Simulation summary

Sc5Pd3 (space group #193) / r²SCAN / formation energy per atom: -0.7 eV atom⁻¹